{"compound": "amorphous SiO2 of ordinary density, built by bond switching", "system": "one He atom, at one cell's bottleneck, in a ring of 11 Si and 11 O atoms, centred 2.53 Å from the nearest atom of the undisturbed glass, closest contact He to O 2.57 Å", "method": "r2SCAN+rVV10", "remark": "the glass is a bond-switching model", "hop length [Å]": 2.4, "maximum net displacement of a glass atom in the jump over the barrier [Å]": 0.0, "hopping barrier for that one jump from its shallower minimum, using coarser settings [eV]": 0.02, "single-hop migration barrier from the deeper site (coarser settings) [eV]": 0.05}